DFT results

compound & space group & case & theory & magnetic moment [Bohr magnetons per atom] \\
\hline
GaCo6Cu5 & Cmmm & - & SOGGA & 0.78 \\
NbVO4 & P2_1/m & +2.25% shear strain between [001] and [100] & SCAN & 0.33 \\
Mn3NbTe4 & P-43m & - & LDA+SOC & 1.40 \\
Ba3Mn2S6 & I4/mmm & spins alternating (100) planes & BEEF-vdW & 0.00 \\
SmAu2Ge2 & I4/mmm & - & TM & 1.14 \\
AuPd6Fe & P4/mmm & - & optB86b-vdW & 0.58 \\
Ni12PtFeCo4 & P-1 & +2% uniaxial strain along [100] & DFT-r2SCAN & 1.09 \\
InCoMn2N & P4/mmm & - & SCAN & 1.54 \\